DFT results

At the r²SCAN ΔSCF level, a Re<sub>Ga</sub> center in α-GaN (charge +4, atom: N with 1 Re at 1.83 Å and 3 Ga at 2.14 Å, 1.8 Å from the defect) (remark: such values missed their lab check) shows an initial-state part of the N 1s shift (relative to the perfect crystal) of 3.31 eV.
At the r²SCAN ΔSCF on r²SCAN+rVV10 geometries level, an N atom (in C6H18N3Sn; bonded to 2 C and Sn, and to Ti of the surface; one of 3 alike) of the adsorbed product of the step Sn(NMe2)4 → Sn(NMe2)3* + NMe2* on TiN(100) (clean surface) (coverage 0.86 × 10¹⁴ cm⁻²) (remark: not checked against measurements; the product may have lower forms) shows an initial-state part of the N 1s shift (relative to N bonded to 2 C and Sn in gaseous Sn(NMe2)4, after adding the adsorbate-free surface's work function) of 0.38 eV.